Simulation summary

MgZnHgCl$_{6}$ (space group No. 8) | r2SCAN+rVV10 (remark: doubtful: it includes the strain energy of another functional's geometry) | energy of mixing from MgHg2Cl6 and MgZn2Cl6 in the C2/m structure: 8.057 meV/atom